Formula & Symmetry & System & Theory & D(E) averaged from about 0.2 eV below to about 0.2 eV above E$_{F}$ [states/eV per atom] \\
\hline
Sc5RuAu4 & P4/mmm & - & SG4 & 0.658 \\
NiPt$_{2}$Ru$_{3}$(11$\bar{2}$0) slab & P3m1, No. 156 & thickness t = 8.1 Å & HSE06 hybrid DFT & 0.840 \\
In$_{2}$Ni$_{2}$Sr(110) slab & C2/m, No. 12 & thickness t = 11.4 Å & HISS & 0.420 \\
Sc2ZrPd & P4/mmm & (110) surface, 9.3 Å film & r²SCAN+SOC & 0.902 \\